First-principles data

Within vdW-DF3-opt2, the (10-10) surface of Zr2Pd4ZnAl (P-3m1) (3.7 Å film) is found to have a work function of 4.25 eV.
Within optB86b-vdW, Ge2 Mn1 (No. 140) is found to have a net magnetic moment of 0.52 μB/atom.
A neutral N interstitial in Mg14InGa (P4/mmm) (64-atom cell) was studied in r²SCAN (remark: doubtful), where its density of states within about 0.4 eV of the Fermi level equals 0.344 states/eV per atom.
Within r²SCAN, Al2 Co3 Cu1 (No. 123) (remark: doubtful) is found to have a volume of 11.3 Å³/atom.
Within HSE06, Ga1 In1 Se1 Ti6 (No. 216) (remark: doubtful: the gap is so narrow that the bands may be crossed or inverted) is found to have a calculated band gap of 0.08 eV.
A boron substitutional on aluminum (site 2 of 2) in Al3 In1 N6 Sc2 (No. 164) (1 of 12 replaced) was studied in vdW-DF-cx (remark: doubtful: it includes the strain energy of another functional's geometry), where its substitution energy equals 4.33 eV.
A germanium substitutional on indium (11-fold site) in In2 Pd1 (No. 12) (1 of 24 replaced) was studied in MACE-MPA-0 (machine-learned potential), where its substitution energy equals 0.27 eV.
Within HSE06, a palladium substitutional on silicon in silicon(IV) oxide (No. 182) (1 of 12 replaced) is found to have a calculated widest gap near the Fermi level of 4.062 eV, a calculated gap between filled and empty levels of 1.334 eV, a net spin moment of the cell of 2 μB and a largest spin moment on one atom of 1.071 μB. Experimentally, undoped SiO2 (phase not stated) has a band gap of 9.0 eV (indirect).